* Rb3VO3S (P21/m): r²SCAN modulus of rigidity 14.4 GPa, Young modulus 36.3 GPa, Poisson's ratio 0.26, ρ_calc 3.51 g/cm3, bulk modulus 23.5 GPa, universal anisotropy index A^U 0.44
* monoclinic F4 O2 Zn2 (C2/m): r2SCAN+rVV10 modulus of rigidity 10.4 GPa, Young modulus 27.0 GPa, Poisson's ratio 0.30, ρ_calc 3.28 g/cm3, bulk modulus 13.6 GPa, universal anisotropy index A^U 14
* cubic Co1 Ru1 Sc2 (Fm3̄m): r²SCAN modulus of rigidity 60.4 GPa, Young modulus 154 GPa, Poisson's ratio 0.28, ρ_calc 6.49 g/cm3, bulk modulus 115 GPa, universal anisotropy index A^U 0.16
* orthorhombic Na2 O3 Pt1 (Fddd): r²SCAN modulus of rigidity 65.4 GPa, Young modulus 165 GPa, Poisson's ratio 0.26, ρ_calc 7.20 g/cm3, bulk modulus 115 GPa, universal anisotropy index A^U 0.41
* orthorhombic La1 Rh2 Y1 (Amm2): r²SCAN modulus of rigidity 24.5 GPa, Young modulus 67.3 GPa, Poisson's ratio 0.38, ρ_calc 8.08 g/cm3, bulk modulus 90.0 GPa, universal anisotropy index A^U 1.1
* monoclinic Ba5 Br6 O4 Si1 (C2/c): r2SCAN+rVV10 modulus of rigidity 18.1 GPa, Young modulus 46.7 GPa, Poisson's ratio 0.29, ρ_calc 4.88 g/cm3, bulk modulus 35.7 GPa, universal anisotropy index A^U 0.34
* orthorhombic As1 K1 Sr1 (Pnma): r2SCAN+rVV10 modulus of rigidity 13.4 GPa, Young modulus 34.4 GPa, Poisson's ratio 0.28, ρ_calc 3.35 g/cm3, bulk modulus 24.9 GPa, universal anisotropy index A^U 0.45
* AgIn2S4 (Fd-3m): r²SCAN modulus of rigidity 10.1 GPa, Young modulus 29.0 GPa, Poisson's ratio 0.43, ρ_calc 4.89 g/cm3, bulk modulus 70.7 GPa, universal anisotropy index A^U 1.7
* tetragonal Cu2 Ni5 Zn1 (I4/mmm): r²SCAN modulus of rigidity 75.2 GPa, Young modulus 200 GPa, Poisson's ratio 0.33, ρ_calc 9.21 g/cm3, bulk modulus 191 GPa, universal anisotropy index A^U 1.7
* rhombohedral Ir1 La8 S3 Se4 (R3̄m): r2SCAN+rVV10 modulus of rigidity 36.9 GPa, Young modulus 95.2 GPa, Poisson's ratio 0.29, ρ_calc 6.57 g/cm3, bulk modulus 75.3 GPa, universal anisotropy index A^U 0.70
* orthorhombic As3 Ga5 S3 (Pmm2): r²SCAN modulus of rigidity 30.5 GPa, Young modulus 76.4 GPa, Poisson's ratio 0.25, ρ_calc 4.42 g/cm3, bulk modulus 50.9 GPa, universal anisotropy index A^U 1.1
* MgNiRhO4 (Imma): r2SCAN+U modulus of rigidity 56.5 GPa, Young modulus 152 GPa, Poisson's ratio 0.35, ρ_calc 5.52 g/cm3, bulk modulus 169 GPa, universal anisotropy index A^U 0.67
* Sc4PdIn3 (P4/mmm): r²SCAN modulus of rigidity 35.0 GPa, Young modulus 91.4 GPa, Poisson's ratio 0.31, ρ_calc 6.15 g/cm3, bulk modulus 78.1 GPa, universal anisotropy index A^U 1.5
* monoclinic Ir1 Ni3 Sb8 (P2/m): r²SCAN modulus of rigidity 50.8 GPa, Young modulus 131 GPa, Poisson's ratio 0.29, ρ_calc 8.61 g/cm3, bulk modulus 102 GPa, universal anisotropy index A^U 1.4
* monoclinic Mo3 Si4 U2 (P2₁/c): r²SCAN modulus of rigidity 93.6 GPa, Young modulus 236 GPa, Poisson's ratio 0.26, ρ_calc 9.58 g/cm3, bulk modulus 163 GPa, universal anisotropy index A^U 0.24
* triclinic Ag3 Al3 Zn2 (P1̄): r²SCAN modulus of rigidity 29.5 GPa, Young modulus 80.2 GPa, Poisson's ratio 0.36, ρ_calc 6.98 g/cm3, bulk modulus 94.9 GPa, universal anisotropy index A^U 1.6
* monoclinic Bi2 Fe1 O6 Sn1 (P2₁/c): r2SCAN+U modulus of rigidity 56.5 GPa, Young modulus 150 GPa, Poisson's ratio 0.33, ρ_calc 8.77 g/cm3, bulk modulus 146 GPa, universal anisotropy index A^U 0.36
* ameghinite (NaB₃O₃(OH)₄): r²SCAN modulus of rigidity 17.7 GPa, Young modulus 45.7 GPa, Poisson's ratio 0.29, ρ_calc 2.08 g/cm3, bulk modulus 32.8 GPa, universal anisotropy index A^U 1.9; vs lab value: density 2.037 g/cm³ (ameghinite, single crystal, calculated from X-ray cell)
* tetragonal Pd1 Ru1 Sn2 Sr1 (P4/nmm): r²SCAN modulus of rigidity 29.1 GPa, Young modulus 78.5 GPa, Poisson's ratio 0.35, ρ_calc 7.73 g/cm3, bulk modulus 86.9 GPa, universal anisotropy index A^U 0.28
* LaCoAl5 (P4/mmm): r²SCAN modulus of rigidity 68.3 GPa, Young modulus 163 GPa, Poisson's ratio 0.19, ρ_calc 4.28 g/cm3, bulk modulus 88.4 GPa, universal anisotropy index A^U 0.05
* Sc3GeSe2 (Immm): r²SCAN modulus of rigidity 57.1 GPa, Young modulus 140 GPa, Poisson's ratio 0.22, ρ_calc 4.90 g/cm3, bulk modulus 83.6 GPa, universal anisotropy index A^U 0.41
* tetragonal Ba3 F2 O5 Sc2 (I4/mmm): r²SCAN modulus of rigidity 46.1 GPa, Young modulus 120 GPa, Poisson's ratio 0.30, ρ_calc 5.39 g/cm3, bulk modulus 98.4 GPa, universal anisotropy index A^U 0.58
* tetragonal ordered SrPt₂Ga₀.₅Al₁.₅ (P4̄m2): r²SCAN modulus of rigidity 20.3 GPa, Young modulus 57.2 GPa, Poisson's ratio 0.41, ρ_calc 9.31 g/cm3, bulk modulus 105 GPa, universal anisotropy index A^U 5.0
* CoSn4 (P4/mmm): r²SCAN modulus of rigidity 41.2 GPa, Young modulus 103 GPa, Poisson's ratio 0.25, ρ_calc 7.64 g/cm3, bulk modulus 68.7 GPa, universal anisotropy index A^U 0.56
* hexagonal Cu1 Ga1 Hf1 (P6₃mc): r²SCAN modulus of rigidity 89.6 GPa, Young modulus 221 GPa, Poisson's ratio 0.23, ρ_calc 10.7 g/cm3, bulk modulus 136 GPa, universal anisotropy index A^U 0.08
* CoGeTe (Pbca): r²SCAN modulus of rigidity 87.0 GPa, Young modulus 207 GPa, Poisson's ratio 0.19, ρ_calc 8.08 g/cm3, bulk modulus 111 GPa, universal anisotropy index A^U 0.10
* monoclinic Ag1 S4 Te2 (C2/m): r2SCAN+rVV10 modulus of rigidity 9.8 GPa, Young modulus 26.9 GPa, Poisson's ratio 0.37, ρ_calc 4.48 g/cm3, bulk modulus 32.1 GPa, universal anisotropy index A^U 5.4
* Ti5Rh3 (P4/mmm): r²SCAN modulus of rigidity 66.9 GPa, Young modulus 178 GPa, Poisson's ratio 0.33, ρ_calc 7.52 g/cm3, bulk modulus 178 GPa, universal anisotropy index A^U 0.32
* orthorhombic Cd2 Mg1 S3 (Cmc2₁): r²SCAN modulus of rigidity 18.1 GPa, Young modulus 49.4 GPa, Poisson's ratio 0.36, ρ_calc 3.91 g/cm3, bulk modulus 60.0 GPa, universal anisotropy index A^U 0.12
* tetragonal Al2 Co1 Ta1 (P4/mmm): r²SCAN modulus of rigidity 110 GPa, Young modulus 270 GPa, Poisson's ratio 0.23, ρ_calc 8.78 g/cm3, bulk modulus 170 GPa, universal anisotropy index A^U 0.30
* tetragonal Co1 P1 Pd1 (P4/nmm): r²SCAN modulus of rigidity 72.4 GPa, Young modulus 193 GPa, Poisson's ratio 0.34, ρ_calc 8.75 g/cm3, bulk modulus 196 GPa, universal anisotropy index A^U 0.39
* orthorhombic Cu1 Mn1 Sb2 Se5 (Cmc2₁): r2SCAN+rVV10 modulus of rigidity 15.3 GPa, Young modulus 39.0 GPa, Poisson's ratio 0.27, ρ_calc 5.85 g/cm3, bulk modulus 24.8 GPa, universal anisotropy index A^U 0.80